Calculations on the decomposition of surface-bound CH₃CH(CH₃)OH to surface-bound CH₃CH(CH₃)O and H on Rh(111) with 9.9 coadsorbed F atoms per nm² (1.01 nm² cell) with rev-vdW-DF2 yield a stretched O-H bond length in the TS geometry (bond breaking) of 1.60 Å, a magnitude of the TS imaginary frequency with the slab atoms held fixed of 702 cm^-1, a net QTAIM charge on the adsorbate in the transition state of -0.01 e and a ZPE correction to Ea,fwd of -0.21 eV.